Simulation summary

wurtzite AlN, pair made of zirconium incorporated on the aluminum sublattice and titanium incorporated on the aluminum sublattice (ZrAl–TiAl), charge +1, spin 1/2, about Cs symmetry, nucleus: Al with 4 N at 1.87 to 1.90 Å, 2.96 Å from the atom with the most spin, mean of 2 alike | HSE06 hybrid DFT (remark: the isotropic part lacks core polarization) | aluminum-27 A-tensor principal value closest to zero: 2.77 MHz | principal ²⁷Al hyperfine coupling of second-largest magnitude: 3.06 MHz | ²⁷Al principal hyperfine constant Aii (largest in magnitude): 4.77 MHz
theta-Al2O3, pair made of nitrogen incorporated on the oxygen sublattice and gallium incorporated on the aluminum sublattice (NO–GaAl), charge 0, spin 1/2, on the Al site with 4 O at a mean 1.77 Å and the O site with 3 Al at a mean 1.79 Å, about C1 symmetry, nucleus: Al with 5 O at 1.88 to 2.02 Å and 1 N at 1.90 Å, 1.9 Å from the atom with the most spin | HSE06 hybrid DFT (remark: the isotropic part lacks core polarization) | aluminum-27 A-tensor principal value closest to zero: -27.7 MHz | principal ²⁷Al hyperfine coupling of second-largest magnitude: -29.9 MHz | ²⁷Al principal hyperfine constant Aii (largest in magnitude): -30.4 MHz